When an O atom (neighbours Ga at 1.86 Å (which has 4 O), Ga at 1.88 Å (4 O), Zn at 2.02 Å (4 O); 3.78 Å from the defect) at an O vacancy (charge 0; the missing O was bonded to 1 Ga and 2 Zn; nearest metals Zn at 1.4 Å, Ga at 1.5 Å, Zn at 2.2 Å, Ga at 3.2 Å and Ga at 3.5 Å) in amorphous gallium zinc oxide with an atomic Ga:Zn ratio of 1:2 is calculated with r²SCAN with a full core hole (remark: such values missed their lab check; a learned potential made the glass), the shift of the onset of the O K-edge absorption (relative to the same atom without the defect) is -0.12 eV and the shift of the centroid of the O K-edge absorption (relative to the same atom without the defect) is 0.08 eV.